Calculated properties

At the r2SCAN+rVV10 level, a freestanding (101̄0)-oriented α-Al₂O₃ (corundum structure, R3̄c) film 6 cation layers thick (indexed on a 4.8 × 4.8 × 13.0 Å cell, bare) (remark: the same calculation in HSE06 missed its lab check; the k-mesh can miss a band edge) shows an IP (bulk VBM, average of both sides) of 8.06 eV. At the r2SCAN+rVV10 level, a slab model of the monoclinic Hf₀.₅Zr₀.₅O₂ (010) surface (P21/c, free-standing, 12 cation layers) (Hf and Zr in alternate planes, bare) (remark: not checked against measurements; the k-mesh can miss a band edge) shows an ionisation potential referenced to the higher of the two faces' vacuum levels of 8.18 eV, an E_vac − E_VBM at the surface with the lower E_vac of 8.11 eV, an EA (higher-vacuum-level surface) of 4.15 eV, a χ (surface with lower E_vac) of 4.07 eV and a computed band gap Eg (counting any surface states) of 4.0 eV. According to r2SCAN+rVV10, I41/amd TiO₂ (anatase) as a freestanding (100) slab 8 cation layers thick (2×1 cell, with 10 H2O taken up on each face per 72 Å² cell) (remark: the same calculation in HSE06 missed its lab check; some molecules are loosely bound and turn easily; sensitive to the arrangement of H; the k-mesh can miss a band edge) has an IP (bulk VBM, average of both sides) of 6.38 eV. According to r2SCAN+rVV10, a free-standing (011) film of 8 cation layers cut from polar orthorhombic (Pca21) HfO2 (polar axis c, with 1 HF taken up on each face per 37 Å² cell) (remark: not checked against measurements; it may have no barrier to the lower form; sensitive to the arrangement of H; only metastable; the k-mesh can miss a band edge) has an ionization energy I at the face with positive polarization charge of 6.21 eV, an ionization potential (IP) of the negative polar face of 8.47 eV, an electron affinity E_vac − EC on the side with positive bound polarization charge of 2.89 eV, an electron affinity (EA) on the face with negative polarisation charge of 5.15 eV and a computed band gap Eg (counting any surface states) of 3.3 eV. At the HSE06 on r2SCAN+rVV10 geometries level, a free-standing (101) film of 8 cation layers cut from polar orthorhombic (Pca21) ZrO2 (polar axis c, with 1 × (O replaced by NH) on each face per 37 Å² cell) (remark: not checked against measurements; it may have no barrier to the lower form; sensitive to the arrangement of H; only metastable; the k-mesh can miss a band edge) shows an ionization energy I at the face with positive polarization charge of 3.96 eV, an ionization potential (IP) of the negative polar face of 6.39 eV, an electron affinity E_vac − EC on the side with positive bound polarization charge of 1.43 eV, an electron affinity (EA) on the face with negative polarisation charge of 3.86 eV and a computed band gap Eg (counting any surface states) of 2.5 eV. According to r2SCAN+rVV10, an unsupported (100) nanosheet of 9 cation layers taken from cubic rock-salt MgO (Fm-3m) (bare) (remark: the same calculation in HSE06 missed its lab check; the k-mesh can miss a band edge) has an IP (bulk VBM, average of both sides) of 5.47 eV.